{"formula": "Ti3ZnN", "sg": "Cmcm", "xc": "r²SCAN", "volume [Å³/atom]": 13.5}
{"formula": "Sr2Al2O5", "sg": "P-3m1", "xc": "r²SCAN", "volume [Å³/atom]": 13.4}
{"formula": "SrTiC", "sg": "C2/m", "xc": "r²SCAN", "remark": "the magnetic order is undecided", "largest local moment [Bohr magnetons]": 0.10, "saturation magnetisation μ_0M_s [T]": 0.04, "magnitude of the spin polarization at the Fermi level [%]": 5}
{"formula": "LaMnRhO4", "sg": "P-1", "xc": "r2SCAN+U", "formation energy per atom [eV/atom]": -2.32}
{"formula": "In13P11S3(10-10) surface", "sg": "P3", "xc": "r2SCAN+rVV10", "remark": "may be polar", "surface energy σ [J/m2]": 0.88}
{"formula": "Nb2Fe3Sn", "sg": "P63/mmc", "xc": "r²SCAN", "largest local moment [Bohr magnetons]": 2.63, "saturation magnetisation μ_0M_s [T]": 0.00, "magnitude of the spin polarization at the Fermi level [%]": 0.00, "energy of the lowest non-ferromagnetic order relative to the ferromagnetic state [meV per magnetic atom]": -33}
{"formula": "PdCuC", "sg": "P3", "xc": "r²SCAN", "formation energy per atom [eV/atom]": -0.04}
{"formula": "PbZn2O4", "sg": "Imma", "xc": "r²SCAN", "formation energy per atom [eV/atom]": -1.32}
{"formula": "MgZrAs2Se6", "sg": "P1", "xc": "r2SCAN+rVV10", "theoretical minimum direct band gap [eV]": 1.40}
{"formula": "MgGeTeO6", "sg": "P4_2nm", "xc": "r2SCAN+U+rVV10", "formation energy per atom [eV/atom]": -1.90}
{"formula": "Al6Ta2WO9", "sg": "P321", "xc": "r²SCAN", "magnetization M [Bohr magnetons per atom]": 0.00}
{"formula": "CrNiSi2", "sg": "R3", "xc": "r²SCAN", "remark": "the magnetic order is undecided", "largest local moment [Bohr magnetons]": 2.17, "saturation magnetisation μ_0M_s [T]": 0.23, "magnitude of the spin polarization at the Fermi level [%]": 48, "energy of the lowest non-ferromagnetic order relative to the ferromagnetic state [meV per magnetic atom]": -18}
{"formula": "Ca2ZrS4", "sg": "Cmmm", "xc": "r2SCAN+rVV10", "magnetization M [Bohr magnetons per atom]": 0.00}
{"formula": "NaCuF3", "sg": "P-1", "xc": "HSE", "theoretical minimum direct band gap [eV]": 4.65}
{"formula": "BaTiO", "sg": "P-1", "xc": "r²SCAN", "remark": "the magnetic order is undecided", "largest local moment [Bohr magnetons]": 0.11, "saturation magnetisation μ_0M_s [T]": 0.03, "magnitude of the spin polarization at the Fermi level [%]": 20}
{"formula": "Ga2TaO3", "sg": "P2_1/c", "xc": "r²SCAN", "magnetization M [Bohr magnetons per atom]": 0.00}
{"formula": "Zn2Nb2Se5", "sg": "P3", "xc": "r2SCAN+rVV10", "volume [Å³/atom]": 21.7}
{"formula": "TiMn2GaC2", "sg": "P6_3/mmc", "xc": "r²SCAN", "maximum zone-center phonon frequency without the nonanalytic correction [1/cm]": 631}
{"formula": "Mn2Fe2Co(12-35) surface", "sg": "R3m", "xc": "r²SCAN", "surface energy σ [J/m2]": 2.24}
{"formula": "scandium orthovanadate", "sg": "P2_12_12", "xc": "r²SCAN", "formation energy per atom [eV/atom]": -2.98}
{"formula": "CaCu4O3", "sg": "Pmma", "xc": "r²SCAN", "calculated density [g/cc]": 6.05, "density of states at the Fermi energy [per eV per atom]": 0.18}
{"formula": "CuAlCrO4", "sg": "C2/c", "case": "start: HSE06", "xc": "G0W0 from HSE06", "HSE06+G0W0 band gap [eV]": 3.50, "minimum spin-conserving direct band gap (HSE06+G0W0) [eV]": 3.51, "energy separation between spin-up and spin-down conduction band minima from one-shot GW on HSE06 [eV]": 2.21, "splitting between majority- and minority-spin valence band edges in HSE06-based G0W0 [eV]": 0.79}
{"formula": "Mn4As2HBr", "sg": "P-4m2", "xc": "HSE", "HSE06-calculated average altermagnetic (AM) splitting of opposite-spin bands [eV]": 0.458}
{"formula": "NiZr2O5", "sg": "P21/c", "xc": "r2SCAN+U", "calculated density [g/cc]": 5.59, "decomposition energy ΔEd (compound minus competing phases) [meV/atom]": 61}